According to HSE06 hybrid DFT, the (11-20) surface plane of ordered AlP0.75As0.25 [R3m, No. 160] (7.8 Å thick) has a calculated energy band gap of 1.99 eV.
According to DFT (PBEsol), a Sb atom occupying a Si lattice site (Sb_{Si}) (site 5 of 5) in ordered Ge0.5Si2.5N4 [Pm, No. 6] (10% Sb substitution) has a lattice parameter a of 7.723 Å, a cell length b of 3.005 Å, a lattice parameter c of 7.679 Å, a mean dopant-site bond length (CN = 4) of 2.033 Å and a change in average atomic volume of 3.928 %.
According to rev-vdW-DF2, a sheet of WMoTe4 [Pmma] (2 layers) has a mean nearest-neighbor separation of 2.731 Å, a geometric thickness (center to center of the outermost atoms) of 10.67 Å and an average interlayer distance d of 7.036 Å.
At the DFT (PBEsol) level, the (0001) surface of beta-Si3N4 [P63/m] (4.4 Å film) shows a surface formation energy of 3.06 J/m^2. Experiment gives Si3N4 (phase not stated) a mean surface energy of 1.8 J/m² (clean powder surface).
According to r2SCAN+D3(BJ), Y3InO6 [Pc] has a formation energy of -3.36 eV per atom.
According to r2SCAN meta-GGA, a sheet of Mo2Te3S [Cm] (3 layers) (remark: doubtful) has an ionization potential of 3.99 eV.
At the DFT (PBEsol) level, the (010) surface plane of ordered Hf0.5Ti0.5O2 [P2_12_12, No. 18] (10.1 Å thick) shows a mean nearest-neighbor separation of 1.890 Å, a slab thickness between the outermost nuclei of 9.263 Å and a minimum interatomic distance of 1.799 Å.
According to PBE+SOC, the (100) surface plane of tetragonal hafnium(II) hydride (6.9 Å thick) has a surface formation energy of 1.82 J/m^2.